First-principles data

With r2SCAN ΔSCF on r2SCAN+rVV10 geometries, we obtain for an O atom (in C7H9O2Si; bonded to H and Si; accepting an H bond from O, donating an H bond to O) of the adsorbed product of the step O-SiPh(OMe)2* + H2O → O-SiPh(OH)(OMe)* + MeOH (earlier: SiPh(OMe)3 binds at O-H and loses OMe as MeOH) on SiO<sub>2</sub>(101) (α-cristobalite, single SiOH: 4.9 nm⁻²) (coverage 0.61 per nm²) (remark: its lab check passed, but had no case like this; the product may have lower forms) a core-level O 1s binding energy (from the vacuum level of the adsorbate-free surface, calibrated to one measured line) of 538.37 eV, a core-level O 1s binding-energy shift (relative to the substrate's own line) of 0.40 eV, an initial-state part of the O 1s shift (relative to the substrate's own line) of 0.09 eV and a final-state (screening) part of the O 1s shift (relative to the substrate's own line) of 0.31 eV.

Calculations on a surface O atom (bonded to 2 Hf, and to C of the adsorbate; 0.2 Å above the adsorbate-free surface's top heavy atom) beside intact adsorbed acetylacetone (enol) on pristine monoclinic HfO<sub>2</sub>(001) (coverage 0.95 per nm²) with r2SCAN ΔSCF on r2SCAN+rVV10 geometries (remark: its lab check passed, but had no case like this; the surface is metastable, as it has a lower form; at best metastable, as a reacted form is lower; a bond of the surface opens) yield a core-level O 1s binding energy (from the vacuum level of the adsorbate-free surface, calibrated to one measured line) of 537.02 eV, a core-level O 1s binding-energy shift (relative to the substrate's own line) of 0.97 eV, an initial-state part of the O 1s shift (relative to the substrate's own line) of 0.51 eV and a final-state (screening) part of the O 1s shift (relative to the substrate's own line) of 0.46 eV.

With HSE06 ΔSCF on r2SCAN+rVV10 geometries, we obtain for a surface O atom (bonded to 2 H and 2 Al; donating an H bond to Cl, donating an H bond to O; level with the adsorbate-free surface's top heavy atom) beside intact adsorbed Si2Cl6 on hydroxylated (0001) surface of α-Al<sub>2</sub>O<sub>3</sub> with a bridging OH density of 15.3 nm⁻² (coverage 0.73 per nm²) (remark: its lab check passed, but had no case like this; partly dissociated, with a bond stretched by over 18%; a bond of the surface opens) a core-level O 1s binding energy (from the vacuum level of the adsorbate-free surface, calibrated to one measured line) of 537.59 eV and a core-level O 1s binding-energy shift (relative to the substrate's own line) of 3.43 eV.

Calculations on a surface O atom (bonded to 4 Zr; 2.1 Å below the surface's top heavy atom; one of 6 alike) of pristine monoclinic ZrO<sub>2</sub>(-111) with r2SCAN ΔSCF on r2SCAN+rVV10 geometries (remark: its lab check passed, but had no case like this) yield a core-level O 1s binding energy (from the vacuum level, calibrated to one measured line) of 535.05 eV, a core-level O 1s binding-energy shift (relative to the substrate's own line) of -0.10 eV, an initial-state part of the O 1s shift (relative to the substrate's own line) of -0.22 eV and a final-state (screening) part of the O 1s shift (relative to the substrate's own line) of 0.12 eV.